the aqueous cleavage of the Ge-Ge bond of Ge(GeH3)(OH)2-GeH3 (a cluster model of germanium) by HF2⁻, 4 further explicit waters, etchant at 1 mol/L, associative path; ωB97M-V/SMD//B3LYP-D4 (remark: this method missed its lab check; ωB97M-V's barriers for Ge and SiGe are far above those from measured etch rates); gas-phase electronic energy component of the Gibbs free energy of activation at 25 °C -16.0 kJ/mol; solvation part of ΔG_act (continuum model, T = 25 °C) 74.7 kJ/mol; zero-point energy contribution to the Gibbs free energy of activation at 25 °C 0.3 kJ/mol; thermal contribution to the activation enthalpy (excluding zero-point energy) at 25 °C -4.1 kJ/mol; −TΔS‡ at 25 °C 63.3 kJ/mol
aqueous oxidation of the Si-H bond of Si-H on the dimer of a nine-atom cage cut from Si(100) and capped with H (a cluster model of silicon) by H2SO5, 3 additional explicit water molecules, 1 M preassociated etchant, single-step oxidation; ωB97M-V/SMD//B3LYP-D4 (remark: this method missed its lab check; B3LYP-D4 and ωB97M-V disagree, so the saddle may be misplaced; probably too high, as this functional overestimates saddles with a long O-O bond); gas-phase electronic energy component of the Gibbs free energy of activation at 25 °C 100.4 kJ/mol; solvation part of ΔG_act (continuum model, T = 25 °C) -2.8 kJ/mol; zero-point energy contribution to the Gibbs free energy of activation at 25 °C -10.3 kJ/mol; thermal contribution to the activation enthalpy (excluding zero-point energy) at 25 °C 4.0 kJ/mol; −TΔS‡ at 25 °C 46.9 kJ/mol
the aqueous cleavage of the Si-N bond of Si(NH2)F2-NHSiH3 (a cluster model of silicon nitride) by HF with HCl, 3 further explicit waters, etchant at 1 mol/L, its parts already together, associative path; ωB97M-V/SMD//B3LYP-D4 (remark: this method missed its lab check; probably overstates the barrier, as another protonated group would leave first; ωB97M-V's Si-N barriers are far below those from measured etch rates); gas-phase electronic energy component of the Gibbs free energy of activation at 25 °C 88.7 kJ/mol; solvation part of ΔG_act (continuum model, T = 25 °C) -12.8 kJ/mol; zero-point energy contribution to the Gibbs free energy of activation at 25 °C -11.7 kJ/mol; thermal contribution to the activation enthalpy (excluding zero-point energy) at 25 °C 0.9 kJ/mol; −TΔS‡ at 25 °C -4.0 kJ/mol
wet-chemical oxidation of the germanium–tin bond in GeH2(OH)–SnH3 (GeSn cluster model) by aqueous peracetic acid, concerted oxidation with 3 additional explicit waters, etchant concentration 1 mol L⁻¹; ωB97M-V/SMD//B3LYP-D4 (remark: this method missed its lab check); gas-phase electronic energy component of the Gibbs free energy of activation at 25 °C 103.5 kJ/mol; solvation part of ΔG_act (continuum model, T = 25 °C) -29.5 kJ/mol; zero-point energy contribution to the Gibbs free energy of activation at 25 °C -5.3 kJ/mol; thermal contribution to the activation enthalpy (excluding zero-point energy) at 25 °C 5.9 kJ/mol; −TΔS‡ at 25 °C 39.7 kJ/mol
aqueous cleavage of the Si-Si bond of SiF2-Si on an edge of a ten-atom silicon cage capped with H, as on a (100) face (a cluster model of silicon), by HF2⁻ with NH4⁺, associative route in 1 M pre-associated etchant with 3 extra explicit solvent waters; ωB97M-V/SMD//B3LYP-D4 (remark: this method missed its lab check); gas-phase electronic energy component of the Gibbs free energy of activation at 25 °C 7.1 kJ/mol; solvation part of ΔG_act (continuum model, T = 25 °C) -11.9 kJ/mol; zero-point energy contribution to the Gibbs free energy of activation at 25 °C -2.1 kJ/mol; thermal contribution to the activation enthalpy (excluding zero-point energy) at 25 °C 0.6 kJ/mol; −TΔS‡ at 25 °C 53.9 kJ/mol
cleavage of the Ge–Ge bond in the Ge cluster model Ge(GeH3)(OH)F-GeH3 by aqueous OH⁻, 1 M etchant, 3 more waters treated explicitly, associative channel; ωB97M-V/SMD//B3LYP-D4 (remark: this method missed its lab check; ωB97M-V's barriers for Ge and SiGe are far above those from measured etch rates); gas-phase electronic energy component of the Gibbs free energy of activation at 25 °C 63.5 kJ/mol; solvation part of ΔG_act (continuum model, T = 25 °C) 34.5 kJ/mol; zero-point energy contribution to the Gibbs free energy of activation at 25 °C -17.4 kJ/mol; thermal contribution to the activation enthalpy (excluding zero-point energy) at 25 °C -1.4 kJ/mol; −TΔS‡ at 25 °C 0.7 kJ/mol
aqueous-phase Zr–O bond scission by HF + H3O⁺ in the ZrO2 model cluster ZrF3-OZr(OH)3, with 3 extra waters treated explicitly, 1 mol L⁻¹ preassembled etchant, metal first coordinates the incoming group; ωB97M-V/SMD//B3LYP-D4 (remark: this method missed its lab check; the metal has fewer neighbors than in many solids, so may react far more easily than its film; the metal may hold too few waters; ωB97M-V's barriers on metals are below measured ones; forms with a further bridge, which can be much lower, were left out); gas-phase electronic energy component of the Gibbs free energy of activation at 25 °C 103.1 kJ/mol; solvation part of ΔG_act (continuum model, T = 25 °C) -60.7 kJ/mol; zero-point energy contribution to the Gibbs free energy of activation at 25 °C -3.1 kJ/mol; thermal contribution to the activation enthalpy (excluding zero-point energy) at 25 °C -0.2 kJ/mol; −TΔS‡ at 25 °C 1.6 kJ/mol
aqueous oxidation of the Si-Si bond of Si(OH)-Si at a corner of a ten-atom cage cut from silicon and capped with H, as on a (111) face (a cluster model of silicon) by H2O2 with F⁻, stepwise oxidation mechanism, with 3 additional explicit waters, etchant as a preformed complex at 1 M; ωB97M-V/SMD//B3LYP-D4 (remark: this method missed its lab check); gas-phase electronic energy component of the Gibbs free energy of activation at 25 °C -58.8 kJ/mol; solvation part of ΔG_act (continuum model, T = 25 °C) 85.6 kJ/mol; zero-point energy contribution to the Gibbs free energy of activation at 25 °C -4.4 kJ/mol; thermal contribution to the activation enthalpy (excluding zero-point energy) at 25 °C 2.3 kJ/mol; −TΔS‡ at 25 °C 49.5 kJ/mol
aqueous-phase silicon–nitrogen bond hydrolysis assisted by H3PO4 in silicon nitride modeled as the SiF3-NHSi(NH2)3 cluster, 1 M etchant, 3 more waters treated explicitly, associative channel; ωB97M-V/SMD//B3LYP-D4 (remark: this method missed its lab check; ωB97M-V's Si-N barriers are far below those from measured etch rates); gas-phase electronic energy component of the Gibbs free energy of activation at 25 °C 7.0 kJ/mol; solvation part of ΔG_act (continuum model, T = 25 °C) 20.3 kJ/mol; zero-point energy contribution to the Gibbs free energy of activation at 25 °C -9.8 kJ/mol; thermal contribution to the activation enthalpy (excluding zero-point energy) at 25 °C -2.8 kJ/mol; −TΔS‡ at 25 °C 6.2 kJ/mol
cleavage of the Si–N bond of the silicon nitride cluster model Si(NH2)3-NH2 by H3PO4 in aqueous solution, 1 M etchant, 6 more waters treated explicitly, associative channel; ωB97M-V/SMD//B3LYP-D4 (remark: this method missed its lab check; ωB97M-V's Si-N barriers are far below those from measured etch rates); gas-phase electronic energy component of the Gibbs free energy of activation at 25 °C 37.3 kJ/mol; solvation part of ΔG_act (continuum model, T = 25 °C) 27.1 kJ/mol; zero-point energy contribution to the Gibbs free energy of activation at 25 °C -18.2 kJ/mol; thermal contribution to the activation enthalpy (excluding zero-point energy) at 25 °C 5.5 kJ/mol; −TΔS‡ at 25 °C -11.1 kJ/mol
aqueous cleavage of the Si-O bond of Si(CH3)2-O in the ring Si(CH3)2O(SiH2O) (a cluster model of a low-k organosilicate) by water (helped by H3PO4), 1 M etchant, 3 more waters treated explicitly, associative channel; ωB97M-V/SMD//B3LYP-D4 (remark: this method missed its lab check); gas-phase electronic energy component of the Gibbs free energy of activation at 25 °C 14.7 kJ/mol; solvation part of ΔG_act (continuum model, T = 25 °C) -31.3 kJ/mol; zero-point energy contribution to the Gibbs free energy of activation at 25 °C 7.7 kJ/mol; thermal contribution to the activation enthalpy (excluding zero-point energy) at 25 °C -1.4 kJ/mol; −TΔS‡ at 25 °C 57.1 kJ/mol
the aqueous cleavage of the Si-Si bond of Si(OH)3-SiH2PH2 (a cluster model of phosphorus-doped silicon) by water, 3 further explicit waters, in pure water, associative path; ωB97M-V/SMD//B3LYP-D4 (remark: this method missed its lab check); gas-phase electronic energy component of the Gibbs free energy of activation at 25 °C 35.9 kJ/mol; solvation part of ΔG_act (continuum model, T = 25 °C) 2.0 kJ/mol; zero-point energy contribution to the Gibbs free energy of activation at 25 °C 9.0 kJ/mol; thermal contribution to the activation enthalpy (excluding zero-point energy) at 25 °C -4.1 kJ/mol; −TΔS‡ at 25 °C 51.7 kJ/mol
Si-Si scission by NH2O⁻(aq) (Si model cluster: SiH2F-SiH3), 1 M etchant, 3 more waters treated explicitly, associative channel; ωB97M-V/SMD//B3LYP-D4 (remark: this method missed its lab check; rough, as its top isn't a saddle); gas-phase electronic energy component of the Gibbs free energy of activation at 25 °C 108.3 kJ/mol; solvation part of ΔG_act (continuum model, T = 25 °C) -28.1 kJ/mol; zero-point energy contribution to the Gibbs free energy of activation at 25 °C -6.5 kJ/mol; thermal contribution to the activation enthalpy (excluding zero-point energy) at 25 °C -2.6 kJ/mol; −TΔS‡ at 25 °C 4.8 kJ/mol
reaction of H3O⁺(aq) with the SiO2 model cluster Si(OH)2F-OSi(OH)3 that hydrolyzes the Si–O bond, 1 M etchant, 2 more waters treated explicitly, associative channel; ωB97M-V/SMD//B3LYP-D4 (remark: this method missed its lab check; probably too high, as the hydronium must stay beside the bond); gas-phase electronic energy component of the Gibbs free energy of activation at 25 °C -27.7 kJ/mol; solvation part of ΔG_act (continuum model, T = 25 °C) 43.4 kJ/mol; zero-point energy contribution to the Gibbs free energy of activation at 25 °C 8.1 kJ/mol; thermal contribution to the activation enthalpy (excluding zero-point energy) at 25 °C -6.0 kJ/mol; −TΔS‡ at 25 °C 65.2 kJ/mol
aqueous-phase Al–O bond scission by HF + H3O⁺ in the Al2O3 model cluster Al(OH)F(H2O)-OAl(OH)2(H2O), with 3 extra waters treated explicitly, 1 mol L⁻¹ preassembled etchant, metal first coordinates the incoming group; ωB97M-V/SMD//B3LYP-D4 (remark: this method missed its lab check; the metal has fewer neighbors than in many solids, so may react far more easily than its film; the metal may hold too few waters; ωB97M-V's barriers on metals are below measured ones; forms with a further bridge, which can be much lower, were left out); gas-phase electronic energy component of the Gibbs free energy of activation at 25 °C 104.8 kJ/mol; solvation part of ΔG_act (continuum model, T = 25 °C) -63.0 kJ/mol; thermal contribution to the activation enthalpy (excluding zero-point energy) at 25 °C -1.0 kJ/mol; −TΔS‡ at 25 °C -0.1 kJ/mol
aqueous Si–Ge oxidation reaction between H2SO5 and the Si(GeH3)(OH)2–GeH3 molecular cluster model of SiGe, stepwise oxidation mechanism, with 3 additional explicit waters, etchant as a preformed complex at 1 M; ωB97M-V/SMD//B3LYP-D4 (remark: this method missed its lab check; ωB97M-V's barriers for Ge and SiGe are far above those from measured etch rates); gas-phase electronic energy component of the Gibbs free energy of activation at 25 °C -2.4 kJ/mol; solvation part of ΔG_act (continuum model, T = 25 °C) 32.3 kJ/mol; zero-point energy contribution to the Gibbs free energy of activation at 25 °C -3.8 kJ/mol; thermal contribution to the activation enthalpy (excluding zero-point energy) at 25 °C 1.0 kJ/mol; −TΔS‡ at 25 °C 51.7 kJ/mol
Si(SiH3)(SnH3)(OH)-SiH3 + H2O2 reaction in water (Si-Si bond oxidation, SiGeSn cluster model), 3 extra explicit H2O, [etchant] = 1 M, multistep oxidation pathway; ωB97M-V/SMD//B3LYP-D4 (remark: this method missed its lab check); gas-phase electronic energy component of the Gibbs free energy of activation at 25 °C 1.7 kJ/mol; solvation part of ΔG_act (continuum model, T = 25 °C) 49.2 kJ/mol; zero-point energy contribution to the Gibbs free energy of activation at 25 °C 3.6 kJ/mol; thermal contribution to the activation enthalpy (excluding zero-point energy) at 25 °C -3.9 kJ/mol; −TΔS‡ at 25 °C 62.3 kJ/mol
oxidation by aqueous H2O2 plus HF of the Si-Si back bond of SiH2-Si on an edge of an H-capped Si10 cluster ((100) model), 3 additional explicit water molecules, 1 M preassociated etchant, single-step oxidation; ωB97M-V/SMD//B3LYP-D4 (remark: this method missed its lab check); gas-phase electronic energy component of the Gibbs free energy of activation at 25 °C 84.1 kJ/mol; solvation part of ΔG_act (continuum model, T = 25 °C) -10.0 kJ/mol; zero-point energy contribution to the Gibbs free energy of activation at 25 °C -5.1 kJ/mol; thermal contribution to the activation enthalpy (excluding zero-point energy) at 25 °C 0.3 kJ/mol; −TΔS‡ at 25 °C 54.1 kJ/mol
aqueous-phase scission of the silicon–oxygen bond in SiF3-OSiH3 (a molecular model for SiO2) by H3PO4, no added explicit waters, c(etchant) = 1 mol dm⁻³, via an associative pathway; ωB97M-V/SMD//B3LYP-D4 (remark: this method missed its lab check); gas-phase electronic energy component of the Gibbs free energy of activation at 25 °C -23.0 kJ/mol; solvation part of ΔG_act (continuum model, T = 25 °C) 24.3 kJ/mol; zero-point energy contribution to the Gibbs free energy of activation at 25 °C 4.6 kJ/mol; thermal contribution to the activation enthalpy (excluding zero-point energy) at 25 °C 0.0 kJ/mol; −TΔS‡ at 25 °C 50.1 kJ/mol
water-induced Si–Br bond scission in the Si(SiH3)3–Br cluster model of post-halogen-etch Si in aqueous media, pure water, 4 explicit water molecules added, via the associative pathway; ωB97M-V/SMD//B3LYP-D4 (remark: this method missed its lab check; rough, as its top isn't a saddle); gas-phase electronic energy component of the Gibbs free energy of activation at 25 °C 16.1 kJ/mol; solvation part of ΔG_act (continuum model, T = 25 °C) -36.2 kJ/mol; zero-point energy contribution to the Gibbs free energy of activation at 25 °C 4.9 kJ/mol; thermal contribution to the activation enthalpy (excluding zero-point energy) at 25 °C 3.4 kJ/mol; −TΔS‡ at 25 °C 44.1 kJ/mol
aqueous cleavage of the Si-O bond of SiH(CH3)2-OSiH3 (a cluster model of a silylated oxide or low-k film) by acid hydrolysis with H3O⁺, 1 M etchant, 3 more waters treated explicitly, associative channel; ωB97M-V/SMD//B3LYP-D4 (remark: this method missed its lab check; probably too high, as the hydronium must stay beside the bond); gas-phase electronic energy component of the Gibbs free energy of activation at 25 °C -24.2 kJ/mol; solvation part of ΔG_act (continuum model, T = 25 °C) 39.0 kJ/mol; zero-point energy contribution to the Gibbs free energy of activation at 25 °C 13.8 kJ/mol; thermal contribution to the activation enthalpy (excluding zero-point energy) at 25 °C -1.5 kJ/mol; −TΔS‡ at 25 °C 57.0 kJ/mol